Calculated properties

GaIn4As5 (space group Imm2, orthorhombic), on the lattice of In4GaP5 | PBEsol | average nearest-neighbour interatomic distance 2.473 angstrom | mean distance d_avg of the 4 nearest atoms from the As site 2.509 angstrom
InB2N3 (space group Cm), +4.5% shear strain between [100] and [010] | PBE | average nearest-neighbour interatomic distance 1.567 angstrom | shortest B–neighbor distance in the first coordination shell 1.440 angstrom | longest B bond length in the first coordination shell 1.530 angstrom
InAl3P4 (space group P-43m, cubic), on the lattice of Al3InAs4 | PBE | average nearest-neighbour interatomic distance 2.512 angstrom | mean distance d_avg of the 4 nearest atoms from the P site 2.530 angstrom
CdGeI6, two-dimensional (2D) nanosheet, +1.6% biaxial strain in its plane | PBEsol | average nearest-neighbour interatomic distance 2.783 angstrom | distance between the outermost atomic planes 3.253 angstrom | shortest I–neighbor distance in the first coordination shell 2.758 angstrom | longest I bond length in the first coordination shell 2.956 angstrom
A15 Mo3Si, +4.5% shear strain between [110] and [001] | PBEsol | average nearest-neighbour interatomic distance 2.495 angstrom | shortest Mo–neighbor distance in the first coordination shell 2.432 angstrom | longest Mo bond length in the first coordination shell 3.037 angstrom
GaBP2 (space group P-4m2, tetragonal), on the lattice of AlBP2 | r²SCAN | average nearest-neighbour interatomic distance 2.121 angstrom | mean distance d_avg of the 4 nearest atoms from the Ga site 2.305 angstrom
Mn2Fe2Co10NiPd (space group I4/mmm), +2% biaxial strain in the (001) plane, other dimensions held | PBEsol | average nearest-neighbour interatomic distance 2.481 angstrom | shortest Mn–neighbor distance in the first coordination shell 2.465 angstrom | longest Mn bond length in the first coordination shell 2.543 angstrom
WO3 (space group Cmcm, orthorhombic) | PBE (remark: doubtful) | average nearest-neighbour interatomic distance 1.823 angstrom | shortest O–neighbor distance in the first coordination shell 1.794 angstrom
rutile SnO2, +1.5% shear strain between [100] and [001] | PBE | average nearest-neighbour interatomic distance 2.083 angstrom | shortest Sn–neighbor distance in the first coordination shell 2.083 angstrom | longest Sn bond length in the first coordination shell 2.096 angstrom
InGaN2 (space group C2/m, monoclinic), on the lattice of ScInN2 | PBE | average nearest-neighbour interatomic distance 2.117 angstrom | mean distance d_avg of the 6 nearest atoms from the Ga site 2.290 angstrom
VZr2N3 (space group P-6m2, hexagonal), on the lattice of Nb2VN3 | PBE | average nearest-neighbour interatomic distance 2.151 angstrom | mean distance d_avg of the 6 nearest atoms from the Zr site 2.240 angstrom
NbGaCd2O6 (space group P4/mmm, tetragonal), on the lattice of Pb2GaNbO6 | PBE | average nearest-neighbour interatomic distance 2.117 angstrom | mean distance d_avg of the 12 nearest atoms from the Cd site 2.864 angstrom
ZnCdTe2 (space group Pmm2, orthorhombic), +1.5% biaxial strain in the (001) plane, other dimensions held | PBE | average nearest-neighbour interatomic distance 2.775 angstrom | shortest Te–neighbor distance in the first coordination shell 2.727 angstrom | longest Te bond length in the first coordination shell 2.874 angstrom
W2NiLi2O8 (space group P-1, triclinic), -1.5% biaxial strain in the (010) plane, other dimensions held | PBEsol | average nearest-neighbour interatomic distance 1.865 angstrom | shortest Ni–neighbor distance in the first coordination shell 1.970 angstrom | longest Ni bond length in the first coordination shell 2.091 angstrom
Si3GeSn2 (space group Cm, monoclinic), -2.25% uniaxial strain along [001], other dimensions held | PBEsol | average nearest-neighbour interatomic distance 2.436 angstrom | shortest Sn–neighbor distance in the first coordination shell 2.516 angstrom | longest Sn bond length in the first coordination shell 2.739 angstrom
BiTaK2O6 (space group Fm-3m, cubic), on the lattice of K2TaNbO6 | r²SCAN | average nearest-neighbour interatomic distance 2.134 angstrom | mean distance d_avg of the 6 nearest atoms from the Bi site 2.044 angstrom